DFT results

GaFe4Y4 (C2/m, #12) / r2SCAN meta-GGA / average volume of yttrium atoms by Bader partitioning: 17.8 Å3 / average volume of iron atoms by Bader partitioning: 23.0 Å3 / average volume of gallium atoms by Bader partitioning: 23.3 Å3
Nb2Ru3Ir3 (Pmmm) / r2SCAN meta-GGA / mean net atomic charge of Nb from Bader analysis: 1.52 e / mean net atomic charge of Ru from Bader analysis: -0.23 e / mean net atomic charge of Ir from Bader analysis: -0.78 e
CsScGeCl6 (P312) / r2SCAN + SOC / valence-band spin splitting Δv: 19 meV / conduction band spin-splitting energy: 8 meV
Al9Pd2Mg3 (Immm, #71) / r2SCAN meta-GGA / mean net atomic charge of Mg from Bader analysis: 1.58 e / mean net atomic charge of Pd from Bader analysis: -2.50 e / mean net atomic charge of Al from Bader analysis: 0.03 e